DFT results

ZrTaN (space group P4/nmm); PBEsol; elastic shear modulus: 102 GPa; Young's modulus (Y): 267 GPa
Co1 O5 Ru1 Sr1 (space group P2_1/c); r2SCAN; bulk elastic modulus: 117 GPa
Cu4 Rb1 S3 (space group P4/mmm); r2SCAN; elastic shear modulus: 23 GPa; Young's modulus (Y): 59 GPa
Ag2CdSiSe3S (space group Cm), (111) surface; r2SCAN; specific surface energy: 0.4 J/m²
Mo1 Zn6 (space group Fm-3m); r2SCAN; volume: 16 A^3/atom
K2CoPt2S4 (space group C2/m); HSE06; net magnetization: 0.0 μB per atom
Ca3 Pd1 (space group Pnma); r2SCAN; E_f: -0.4 eV atom⁻¹
Dy2Al3Si2 (space group C2/m); r2SCAN with the coupling to phonons; linear specific heat coefficient at the r2SCAN level: 5.61 mJ/(mol K²)
B4 Nb1 Ti2 (space group Immm); r2SCAN; E_f: -0.9 eV atom⁻¹
L12 Ni3Ga; r2SCAN; density ρ: 9.21 g/cm³; energy above the convex hull of competing phases: -23 meV per atom; cohesive energy Ec: 4.48 eV atom⁻¹; total DOS at the Fermi energy: 0.52 per eV per atom
Mg2 Ra1 Sb2 (space group P-3m1); HSE06; theoretical smallest direct gap: 1.92 eV
Hf2Co7 (space group Fmmm), (110) surface; r2SCAN; specific surface energy: 2.4 J/m²
Na1 Si1 (space group C2/c); HSE06; theoretical smallest direct gap: 1.74 eV
Cr2 O7 Sr3 (space group I4/mmm); r2SCAN+U; elastic shear modulus: 89 GPa; Young's modulus (Y): 223 GPa
Zr9S2 (space group I41/amd), (211) surface; r2SCAN; WF: 3.4 eV
Mo2 O12 Y5 (space group C2/m); r2SCAN; density ρ: 5.50 g/cm³; energy above the convex hull of competing phases: -34 meV per atom; cohesive energy Ec: 6.82 eV atom⁻¹